Computed values

Compound & Case & Theory & Mean bond length from Ta to the ligand's alcohol O [Å] & Average Ta–O(carboxyl) bond length [Å] & Average Ta–OH bond length [Å] & Number of solute–outer water hydrogen bonds with the solute as donor & Number of H-bonds accepted from outer-shell waters \\
\hline
[Ta(C6H5O7)(OH)3]− in water & octahedral, singlet, ligand bound by 1 alcohol O and 2 carboxyl O, protonated at carboxyl O; ligand, in any protonation state: citrate & B3LYP-D4/C-PCM with 12 explicit outer waters & 2.028 & 2.167 & 1.908 & 3 & 7 \\